* amorphous SiO2 with 4.1 OH per nm², C atom (bonded to 3 H and N; one of 2 alike) of intact adsorbed 1,3-dimethylimidazol-2-ylidene, coverage 0.69 per nm²: PBEsol ΔSCF on r2SCAN+rVV10 geometries (remark: its lab check passed, but had no case like this; one small patch, and a learned potential made the glass; the surface is metastable, as it has a lower form; at best metastable, as a reacted form is lower) C 1s binding energy (referenced to the vacuum level of the adsorbate-free surface, calibrated to one measured line) 292.15 eV